## *HCHO → *HCO + *H on NiAl(100) (Al-terminated)
harmonic transition-state theory on r2SCAN+rVV10//rev-vdW-DF2 results
remark: the same calculation in rev-vdW-DF2 missed its lab check on barriers
log10 of the forward rate coefficient in s⁻¹ at 200 °C: 5.9
log10 of the forward rate coefficient in s⁻¹ at 300 °C: 7.2
log10 of the forward rate coefficient in s⁻¹ at 400 °C: 8.2
lg(k_rev/s⁻¹) at 300 °C, site-normalised, unit coverages: 3.6
log10 of the reactive sticking probability at 300 °C: 0.0

## (0001)-oriented β-Si3N4 with 6.0 NH2 and 6.0 NH surface species per nm², band of the Si-N stretch of NH2 bonded to Hf and Si (the higher in wavenumber of 2 such; 3 modes per cell) at the reacting site after the step N-H* + HfBr4 → N-HfBr3* + HBr, computational cell 1.5 nm² in area
r2SCAN+rVV10 results
remark: the product may have lower forms
mean internuclear distance r of the bonds taking part in the stretch: 1.751 Å
interatomic force constant along the bond axis, from the Cartesian Hessian: 17.2 eV/Å²
relative weight of the specified vibration in the band: 54 %

## missing O atom near the interface of amorphous Y2O3 with amorphous SiO2, site in the amorphous Y2O3 film, 5.3 Å off interface 1, CN = 3 (Y)
HSE06 results
remark: one site in one model; a lower structure may be missing; this method missed its lab check; includes rebonding
vertical CTL (+2 → +1) referenced to the VBM of a-Y2O3: 4.74 eV
E_relax after vertical transition (+2 → +1): 1.21 eV
vertical CTL (+1 → +2) referenced to the VBM of a-Y2O3: 2.30 eV
E_relax after vertical transition (+1 → +2): 1.23 eV
ΔQ (+2/+1): 6.2 amu^½ Å

## CMo2 (space group Pbcn), interstitial iron diffusion, a < c < b
r²SCAN results
Bader atomic charge of iron in the transition-state configuration: 0.07 e
m_Fe at the TS: 0 μB
transition-state relaxation volume: 13.5 Å³
shortest Fe–C separation in the transition-state geometry: 1.97 Å
shortest Fe–Mo separation in the transition-state geometry: 2.18 Å

## 3C-CSi, molybdenum-on-silicon substitution (Mo_Si), 3C polytype, charge 0, spin 1, about Td symmetry, nucleus: Si with 4 C at 1.88 to 1.89 Å, 5.34 Å from the atom with the most spin, mean of 12 alike
r2SCAN on HSE06 geometries results
Voronoi spin population of the atom: 0.001 electrons

## Si₂Ge≡Si• centre near the HfO2/SiO2/Si0.5Ge0.5(001) interface, Si0.5Ge0.5 pseudomorphically strained to Si, 0.5 Å into the Si0.5Ge0.5 from interface 1, the upper (001) face of Si0.5Ge0.5 against SiO2, total charge +1, reaction: Si-H → bare Si + H in a nearby bond
HISS results
remark: one path at one site in one model; the products have a lower arrangement; a carrier stays in the bands, so the reacting atoms have another charge; the same calculation in HSE06 missed its lab check
barrier height for the reverse reaction: 0.74 eV
ΔE = E_final − E_initial: 2.05 eV

## amorphous SiO2 with 2.1 OSiMe3 and 2.1 OH per nm², C atom (in C7H6O; bonded to 3 C) of reacted benzaldehyde (turned into C8H9O (with CH3 from the slab, on Si)), coverage 0.69 per nm²
r2SCAN ΔSCF on r2SCAN+rVV10 geometries results
remark: not checked against measurements; one small patch, and a learned potential made the glass; the surface is metastable, as it has a lower form; other products may be lower
core-level C 1s binding-energy shift (relative to C bonded to 3 C in gaseous benzaldehyde): -1.40 eV
initial-state part of the C 1s shift (relative to C bonded to 3 C in gaseous benzaldehyde): -0.55 eV
final-state (screening) part of the C 1s shift (relative to C bonded to 3 C in gaseous benzaldehyde): -0.85 eV

## bare Rh(111), ordered monolayer of the thiol C11H24OS (R-SH → RS* + ½ H2, R = 11-hydroxyundecyl)
BEEF-vdW on rev-vdW-DF2 geometries results
remark: this kind of calculation missed its lab check
surface density that minimises the energy per adsorbed molecule (4.02, 4.6 and 5.36 compared): 4.02 molecules/nm²

## first transition state in the aqueous cleavage of the Si-P bond of SiH2(OH)-PH2 (a cluster model of phosphorus-doped silicon) by OH⁻ with N(CH3)4⁺, 3 further explicit waters, etchant at 1 mol/L, its parts already together, associative path; at this point: Si-O forms and H transfer
B3LYP-D4/C-PCM results
internuclear distance of the scissile Si–P bond to the leaving group: 2.267 Å
magnitude of the imaginary frequency ν‡: 139 cm⁻¹
forming Si–O bond distance: 2.494 Å
angle θ between the incipient bond and the bond to the leaving group (LG): 80 °

## F-modified m-HfO2(001) with 7.6 nm⁻² bridge-bonded F, after 2:1 F-for-O substitution of 1.9 O nm⁻², reaction O(surface) + F2(g) → 2 F(surface) + 1/2 O2(g), periodic surface cell, 1.05 nm² in area
RPBE//r2SCAN+rVV10 results
remark: not checked against measurements; a rebuilt layer, which a real surface needn't reach; the starting surface has a lower form
coverage-averaged reaction energy, 0 → this coverage: -4.37 eV

## pristine Al(111), surface Al atom (bonded to 9 Al, and to C of the adsorbate; level with the adsorbate-free surface's top heavy atom) beside the adsorbed product of the step CCTBA → CO* + C11H10Co2O5* (CCTBA dissociates at its Co-C bond), areal coverage of 0.91 per square nanometer
r2SCAN on r2SCAN+rVV10 geometries results
remark: the product may have lower forms
Q_Bader of Al (ground state): 0.62 e
final-state partial charge on Al from Bader analysis, including the charge of the core hole: -0.72 e

## a-Si2N2O, reaction Si-O + CH3OH → Si-OCH3 + H-O of one molecule with one Si-O bond, for one 1.63 Å Si–O bond selected for low transition-state energy, attacked Si coordinated by 3 O and 1 N, leaving O by 2 Si, Si–O–Si angle 122°
r2SCAN+rVV10 results
remark: barely checked against measurements; a learned potential made the glass; probably about 0.2 eV too low, to judge by coupled cluster on molecules; the attacked bond doesn't fully break
transition-state energy relative to the gas-phase molecule and pristine glass: -0.12 eV
reaction barrier measured from the molecule's most stable state beside the bond: 0.58 eV

## a Si dangling bond (backed by three Si) near the interface of SiO2 on Si(001) (model 3), 0.8 Å into the Si from interface 2, total charge 0, reaction: Si• + HCl → Si-Cl + H
r²SCAN results
remark: one path at one site in one model; may include a change elsewhere in the stack; not checked against measurements
ΔE of reaction, isolated reactants to isolated products: 1.16 eV

## the reaction MoO2Br2* → MoO2Br* + Br* on Si-terminated tetragonal MoSi2(112) precovered with 6.5 CH3 per nm², 1.24 nm² cell
harmonic transition-state theory on r2SCAN+rVV10//rev-vdW-DF2 results
remark: the same calculation in rev-vdW-DF2 missed its lab check on clean surfaces' barriers; the surface itself rearranges; the layer rearranges into a higher form than its reference, and a lower one may exist; it may split as it lands; the layer has a lower arrangement that the search missed; the saddle has no imaginary mode on a rigid slab; may include a further rebuilding of the surface; may be too fast, as any rise to the separated fragments isn't counted
log10 of the forward rate coefficient in s⁻¹ at 200 °C: 7.7
log10 of the forward rate coefficient in s⁻¹ at 300 °C: 8.5
log10 of the forward rate coefficient in s⁻¹ at 400 °C: 9.1

## [Ni(H2PO4)3(H2O)3]- (solvent: water), octahedral, triplet, ligand bound by 3 phosphoryl O, protonated at phosphoryl O ×6; ligand, in any protonation state: phosphate
ωB97M-V/SMD//B3LYP-D4 with no outer waters results
IAO-derived charge on the nickel atom: 1.40 e
IAO fragment charge averaged over the H2PO4 ligands: -0.85 e
IAO group charge averaged over the water ligands: 0.05 e
maximum hydrogen IAO charge: 0.440 e
Ni atomic spin density: 1.78

## amorphous Ga-Zn mixed oxide with a molar Ga-to-Zn ratio of 1:5, Zn atom (neighbours O at 1.95, 2.05, 2.12 and 2.42 Å; H at 1.74 Å; nearest metal Ga at 2.96 Å; 1.74 Å from the defect) at an O vacancy with one H 2.3 Å away (charge -1; as H on metal; the missing O was bonded to 2 Ga and 1 Zn; the metals nearest to the vacant site are Ga at 1.6 Å, Ga at 1.8 Å, Zn at 2.5 Å, Zn at 2.9 Å and Zn at 3.3 Å)
r²SCAN results
remark: not checked against measurements; a learned potential made the glass; metals trap two of the electrons, and in HSE06 such forms are almost never as stable as charge +1; without the cell's charged background, about 0.2 eV higher per unit of positive charge; with the core hole its sign may differ
Zn 1s XPS binding energy shift (initial-state approximation) referenced to the mean of all Zn sites in the defect-free film: 0.24 eV
initial-state ΔBE(Zn 1s) vs. the same atom without the defect: -0.44 eV

## hydroxylated (0001) surface of α-Al2O3 at a bridging OH coverage of 15.3 nm⁻², band of the O-H stretch of hydrogen-bonded OH bonded to two Al (one mode per cell) at the reacting site after the step Ru(dmbd)(CO)3 → Ru(dmbd)(CO)2* + CO (dmbd = 2,3-dimethylbutadiene), computational cell 1.4 nm² in area
PBEsol results
remark: the product may have lower forms
mean internuclear distance r of the bonds taking part in the stretch: 0.980 Å

## single Mg atom adsorbed on Zn(0001)
r2SCAN+rVV10 results
nearest Zn neighbor distance in the transition-state geometry of the most favorable hop: 2.81 Å
height above the topmost atom of the clean surface at the saddle point of the lowest-barrier hop: 2.53 Å
Bader charge at the saddle point for the most favorable hop: 0.57 e
magnitude of the adatom's Hirshfeld spin moment at the transition state of the lowest-barrier hop: 0.00 μB

## amorphous In-Ga mixed oxide with a molar In-to-Ga ratio of 3:1, O atom (bonded to 2 In and 1 Ga; 3.65 Å from the defect) at an O vacancy holding one H (charge +1; as H on metal; the missing O was bonded to 3 In and 1 Ga; nearest metals Ga at 2.0 Å, In at 2.1 Å, In at 2.2 Å, In at 2.4 Å and In at 3.6 Å)
LAK on r2SCAN geometries results
remark: such values missed their lab check; a learned potential made the glass
¹⁷O C_Q: 3.91 MHz

## cyclo[CH(SiCl)CHCHCHCH](ads) → C5H5(ads) + SiCl(ads) over Si-terminated Mo5Si3 (110)
harmonic transition-state theory on RPBE//rev-vdW-DF2 results
log10 of the forward rate coefficient in s⁻¹ at 200 °C: 4.4
log10 of the forward rate coefficient in s⁻¹ at 300 °C: 6.0
log10 of the forward rate coefficient in s⁻¹ at 400 °C: 7.1
lg(k_rev/s⁻¹) at 300 °C, site-normalised, unit coverages: 9.0

## amorphous In-Ga-Zn oxide (In:Ga:Zn = 1:2:1), Zn atom (bonded to 4 O; 3.97 Å from the defect) at interstitial H (charge +1; as a hydroxyl; nearest metals Zn at 2.3 Å, In at 2.4 Å, Ga at 2.6 Å, In at 2.6 Å and Ga at 2.8 Å)
HSE06 on r2SCAN geometries results
remark: such values missed their lab check; a learned potential made the glass
⁶⁷Zn quadrupolar coupling constant C_Q: 25.1 MHz

## Ge(100)-(2×1) slab fully Br-capped at the dimers, one Br per dimer atom, etch step (*Ge)2GeBr2 + Br(g) → (*Ge)GeBr3 + *Ge• (Br• breaking the Ge-Ge back bond; once the site has reacted with 1 Br2), periodic surface cell, 1.28 nm² in area
HSE06-D3(BJ)//r2SCAN+rVV10 with a ωB97M-V cluster correction results
remark: r2SCAN+rVV10 missed its lab check on barriers; includes the strain of a crowded layer; its electronic state is in doubt; one ligand starts as a bridge to another atom; other bonds change too; semilocal DFT tends to lower or remove radicals' barriers; without the halogen atom's spin-orbit coupling
transition state energy with respect to the separated reactants: 0.30 eV

## monoclinic Ga2O3, zinc-on-gallium substitution complexed with a carbon-on-oxygen substitution (Zn_Ga–C_O), charge-state-specific ground-state geometry
HSE06 results
remark: not checked against measurements
V_rel (q = +3, E_F = VBM): 8.6 Å³
relaxation volume in charge state +3 with the Fermi level at the conduction band minimum: 30.9 Å³
biaxial strain coefficient of the formation energy ((001) plane, tensile strain positive) in charge state +3, Fermi energy at the valence-band maximum: -132 meV/%
dE^f/dε under [100] uniaxial tension, charge state +3, E_F = E_V: -40 meV/%

## NH2/H-terminated GaN(10-10) (one NH2 per surface Ga, one H per surface N), etch step *Ga + *NH2 + HCl(g) → *Ga-Cl + NH3(g) (HCl turning NH2 into NH3; once the site has reacted with 1 HCl), simulation box with 0.99 nm² in-plane area
r2SCAN+rVV10 results
highest occupied orbital energy of the initial slab on the absolute vacuum scale: -5.65 eV
lowest unoccupied level of the slab relative to the vacuum level before reaction: -3.08 eV

## amorphous InGaZnO_x (In/Ga/Zn molar ratio 4/2/3), Zn atom (neighbours O at 1.88, 1.90, 2.14 and 2.16 Å; nearest metal Ga at 2.85 Å; 5.14 Å from the defect) at an O vacancy holding one H (charge 0; as H on metal; the missing O was bonded to 3 In; nearest metals In at 2.1 Å, In at 2.2 Å, In at 2.3 Å, Ga at 3.0 Å and Zn at 3.4 Å)
r²SCAN results
remark: not checked against measurements; a learned potential made the glass; it may ionize in a larger cell; the isotropic part lacks core polarization; this form is never the stable one in HSE06
⁶⁷Zn isotropic hyperfine parameter A_iso: 11.8 MHz
⁶⁷Zn HFC tensor principal value of least magnitude: 10.4 MHz
principal ⁶⁷Zn HFCC (middle in magnitude): 11.4 MHz
principal ⁶⁷Zn HFCC (largest in magnitude): 13.6 MHz

## polar orthorhombic ZrO2 (space group Pca2_1) with 3.12% of the cations replaced by Al and 3.12% by V, σ = 0, Zr30AlVO64 SQS (one configuration), homogeneous P reversal through P4_2/nmc
r2SCAN+rVV10 results
average anion displacement relative to the cations: 0.496 Å
effective charge of an anion over its travel: -1.95 e

## amorphous Ga-Zn mixed oxide with a molar Ga-to-Zn ratio of 1:2, O atom (bonded to 1 Ga and 3 Zn; 3.12 Å from the defect) at an O vacancy with one H 2.4 Å away (charge -1; as H on metal; the missing O was bonded to 1 Ga and 3 Zn; the metals nearest to the vacant site are Zn at 1.6 Å, Ga at 1.8 Å, Zn at 2.0 Å, Zn at 2.5 Å and Zn at 3.5 Å)
r²SCAN results
remark: not checked against measurements; a learned potential made the glass; metals trap two of the electrons, and in HSE06 such forms are almost never as stable as charge +1; without the cell's charged background, about 0.2 eV higher per unit of positive charge; with the core hole its sign may differ
O 1s XPS binding energy shift (initial-state approximation) referenced to the mean of all O sites in the defect-free film: 0.14 eV
initial-state ΔBE(O 1s) vs. the same atom without the defect: -0.12 eV

## ordered Hf0.5Zr0.5O2 (space group Pc), nitrogen interstitial (N_i), total spin moment of 0 μB in the +3 charge state and 1 μB in the +2 charge state, with a metastable structure in the +3 charge state
DD-r2SCAN + one-dimensional multiphonon theory with HSE06 coupling results
remark: the host also self-traps holes; such values missed their lab check badly, and real capture can be far faster
hole capture cross-section σ_p at 300 K via direct multiphonon emission, defect charge q = +2 before capture: 2.3e-18 cm²

## the gas-phase dissociation GaCl3(SMe2) → GaCl2(SMe2) + Cl
CCSD(T)//ωB97X-D3(BJ) results
remark: not checked against measurements
BDE(0 K): 4.44 eV

## Mo(N(CH3)2)4 adsorbed on Mo(321) precovered with 5.4 Si per nm², 1.67 nm² cell
rev-vdW-DF2 results
Bader charge on the adsorbate (net): 0.37 e
work function change upon adsorption, ΔΦ: -1.53 eV
top harmonic vibrational frequency of the adsorbed species: 3028 cm⁻¹

## aqueous acid–base equilibrium [TeF(OH)3(H2O)] ⇌ [TeOF(OH)2]⁻ + H⁺ + H2O
DLPNO-CCSD(T)/CBS//B3LYP-D4 plus ωB97M-V/SMD solvation with no outer waters and a literature proton hydration energy results
remark: the same calculation in ωB97M-V/SMD missed its lab check; the method's mean absolute error on like measurements is 4.4 log units
dissociation constant (pKa, 25 °C): 5.3

## a Ga dangling bond (backed by three N) with added OH near the interface of SiO2 on the polar faces of Al0.25Ga0.75N, 0.6 Å into the Al0.25Ga0.75N from interface 1, the metal face, (0001), of Al0.25Ga0.75N against SiO2
HISS results
remark: one site in one model; the site was built around H, so may be tight; a lower structure may be missing; the passivant also bonds to other atoms; not checked against measurements
dissociation energy into the defect plus a free OH radical (positive if bound), charge 0 conserved: 4.74 eV
binding energy of OH (positive for bound) referenced to the free OH radical, E_F at the valence-band maximum of Al0.25Ga0.75N: 2.01 eV
binding energy (positive if bound) relative to a free OH radical, Fermi level at mid-gap of Al0.25Ga0.75N: 3.46 eV
E_b(OH) relative to the isolated OH radical, E_b > 0 if bound, E_F = E_C of Al0.25Ga0.75N: 4.38 eV